1. monoclinic LiSr2TcO6 (P2_1/c): DFT (r2SCAN) ⟨V_Bader⟩(Li) 2.9 Å3, ⟨V_Bader⟩(Sr) 15.7 Å3, ⟨V_Bader⟩(Tc) 8.1 Å3, ⟨V_Bader⟩(O) 13.1 Å3